Calculated properties

When rhombohedral HgO₃Ti (space group R3̄c) (+2% [11̄00] uniaxial strain, lateral dimensions fixed) is calculated with GGA-PBEsol, the mean nearest-neighbour (NN) spacing is 2.035 Å, the smallest first-neighbour distance of oxygen is 1.977 Å and the longest O bond length in the first coordination shell is 2.000 Å.